Computed values

| compound | symmetry | case | method | computed bandgap [eV] | observed |
|---|---|---|---|---|---|
| orthorhombic YCa3NP2 | No. 71 | +1.5% [001] uniaxial strain | DFT-r2SCAN | 0.92 | - |
| tetragonal PtSrGe3 | No. 107 | - | DFT (LDA) | 0.00 | band gap = 0 eV (BaNiSn3 type, a metal, no gap) |
| trigonal Pb4Sn5Si3 | No. 156 | at 1 GPa | LAK | 0.00 | - |
| orthorhombic ReV | No. 74 | - | DFT (LDA) | 0.00 | - |
| trigonal W5Ti4 | No. 164 | - | DFT-HSE06 | 0.00 | - |
| WRuNi2Ge2 | P4mm | - | DFT-PBEsol | 0.00 | - |
| monoclinic Ag2Na4I5Cl | No. 12 | - | DFT-HSE06 | 3.21 | - |
| orthorhombic Zr3HfBe8 | No. 69 | - | PBEsol+SOC | 0.00 | - |
| Co3Au3Sn2 | Pm | -2% uniaxial strain along [010] | HSE12s | 0.00 | - |
| monoclinic Ge2C3 | No. 12 | lattice fixed to that of Si2C3 | DFT-r2SCAN | 0.73 | - |
| hexagonal CuTi6Te2 | No. 189 | - | DFT (LDA) | 0.00 | - |
| monoclinic Ca2TeSeS2 | No. 6 | lattice fixed to that of Ba2TeSeS2 | MS-PBEl | 1.41 | - |